Computed values

At the HLE17 level, ordered K2Si0.5Ge0.5As2 (space group I222) shows a direction-averaged hole mass m_h (harmonic mean) of 1.394 m0.